Simulation summary

the SrGe2O5 (011) surface [No. 15] (top layer O, then O, O and SrO) was studied in DFT (r2SCAN), where its γ_surf equals 1.05 J/m^2.
Within r²SCAN+rVV10, the (110) surface of K3BP2 [C2/c] (ending in P over K) is found to have a γ_surf of 0.44 J/m^2.
Within DFT (r2SCAN), the (001) face of Ti-W compound TiW [No. 11] (top layer Ti3W, then 4 W) is found to have a γ_surf of 2.24 J/m^2.
The (11-24) surface of Sr3(BO3)P [P63/mmc] (ending in O over Sr) was studied in DFT (r2SCAN), where its γ_surf equals 0.88 J/m^2.
Within r²SCAN+U, the (11-20) face of Zn4CoO5 (zinc cobalt oxide) [No. 156] (top layer Zn4CoO5, then Zn4CoO5, pattern: 2 of 2 that end so) is found to have a γ_surf of 1.20 J/m^2.
The (100) face of GaAlO3 (gallium aluminum oxide) [No. 33] (top layer 2 O (out of Ga2Al2O3), then Ga2Al2O (out of Ga2Al2O3) and 6 O) was studied in DFT (r2SCAN), where its γ_surf equals 1.72 J/m^2.
Within DFT (r2SCAN), the (100) face of LaErS3 (lanthanum erbium sulfide) [No. 11] (top layer S, then Er (out of ErS), S (out of ErS) and LaS) is found to have a γ_surf of 0.76 J/m^2.
Within DFT (r2SCAN), the (10-14) face of smithsonite (ZnCO3) (top layer O, then ZnCO) is found to have a γ_surf of 0.49 J/m^2.
Within DFT (r2SCAN), the (011) face of La-Ag compound LaAg2 [No. 74] (top layer Ag, then LaAg) is found to have a γ_surf of 0.86 J/m^2.
Within DFT (r2SCAN), the (0001) face of Sc-Al compound ScAl3 [No. 166] (top layer ScAl3, then ScAl3) is found to have a γ_surf of 1.28 J/m^2.
Within DFT (r2SCAN), the half-Heusler GdPtSb (100) surface (top layer half a layer of Pt, then GdSb) is found to have a γ_surf of 1.12 J/m^2.
the hexagonal Na3Bi (0001) surface [No. 194] (top layer Na, then NaBi) was studied in r²SCAN+rVV10, where its γ_surf equals 0.33 J/m^2.